{"compound": "HfO2", "space_group": "Pca21", "system": "Li on Hf's site", "method": "G0W0@r²SCAN + r²SCAN relaxation energies", "remark": "a charge may not be stable; the host's gap may be too narrow; the carriers probably lie mostly on the host's atoms; not converged with the cell's size; not checked against measurements", "ε(+/0) − E_v [eV]": 1.21}